First-principles data

Crystal, Space group, Theory, Result
orthorhombic In₃GaSbAs₃, #25, r2SCAN, longest As bond length in the first coordination shell 2.654 angstrom
tetragonal In₅PAs₄, #82, PET-MAD-S 1.6+D3(BJ) (machine-learned potential), cell volume per atom 27.4 Å^3/atom